DFT results

r²SCAN on HSE06 geometries predicts that Cl on O's site next to interstitial H in α-Al2O3 (space group R-3c) (charge +1, spin 1/2, about C1 symmetry) (remark: this charge is never the stable one) has a summed spin population Σρ(Al) of 0.02 electrons, a summed spin population Σρ(Cl) of 0.00 electrons, a summed spin population Σρ(H) of 0.64 electrons and a summed spin population Σρ(O) of 0.34 electrons.

r²SCAN + T-matrix and Boltzmann transport predicts that substitutional Si on the B site (SiB) in boron nitride (space group F-43m) (defects of charge +1 at 1 × 10²⁰ cm⁻³, no scattering by free electrons or holes) (remark: this method missed its lab check on dopants that give free carriers; the defect's scattering is probably a little low) has an average phonon-defect scattering rate at 3 THz of 0.060 ns⁻¹, an average phonon-defect scattering rate at 4 THz of 0.20 ns⁻¹, an average phonon-defect scattering rate at 6 THz of 1.3 ns⁻¹, an average phonon-defect scattering rate at 8 THz of 6.3 ns⁻¹, an average phonon-defect scattering rate at 12 THz of 130 ns⁻¹ and an average phonon-defect scattering rate at 16 THz of 94 ns⁻¹.

HSE06 ΔSCF on r²SCAN+rVV10 geometries predicts that a Ge atom (in Cl3Ge; bonded to 3 Cl, and to Ge of the surface) of reacted GeCl4 (split into Cl3Ge (on Ge) and Cl (on Si)) on Si0.5Ge0.5(100)-(2×1), with one H on each dimer atom (coverage 0.82 per nm²) (remark: not checked against measurements; one random arrangement of the alloy; a 3p hole stands in for the 3d one; other products may be lower) has a Ge 3d5/2 core-level shift with respect to Ge bound to 4 Cl atoms in gaseous GeCl4 of -3.50 eV.

B2GP-PLYP-D3(BJ)//ωB97X-D3(BJ) gives the gas-phase dissociative ionization e⁻ + WF6(PMe3) → WF6 + PMe3⁺ + 2 e⁻ (remark: not checked against measurements) a 0 K thermochemical threshold energy of 8.39 eV.

LAK predicts that a vacancy on an O site in a stack of m-HfO2(010) with W(110) electrodes on both sides (1.7 Å from the outermost atomic plane of the electrode at interface 1, coordinated by 1 Hf and 2 W, 9.4×10¹³ cm⁻²) (remark: one site in one model; not checked against measurements) has an E^f at E_F of the metal electrode, vs. O2 molecules of 4.46 eV, an E_scav(O), this site → interstitial in the electrode interior (negative = exothermic) of 5.26 eV and a ΔE_seg of O from this site to the nearer interface (negative = favourable) of -0.41 eV.

rev-vdW-DF2//r²SCAN+rVV10 predicts that Zr(NEtMe)4 adsorbed on α-quartz SiO2(0001) with 9.7 geminal silanols per nm² (coverage 0.70 per nm², intact) (remark: the same calculation in r2SCAN+rVV10 missed its lab check; at best metastable, as a reacted form is lower in r2SCAN+rVV10) has an adsorption energy, defined as E(adsorbate/surface) − E(surface) − E(free adsorbate) of -0.66 eV.

HSE06 gives vacant O site near the boundary between non-crystalline HfO2 and non-crystalline InGaZn4O7 (0.8 Å into the amorphous HfO2 from interface 2, total charge 0, reaction: the O vacancy + H2 → 2 H on its cations) (remark: one path at one site in one model; may include a change elsewhere in the stack; not checked against measurements) a reverse barrier of 1.14 eV.

RPBE//rev-vdW-DF2 gives Al3Mo (space group C2/m) an E_form of -0.31 eV atom⁻¹.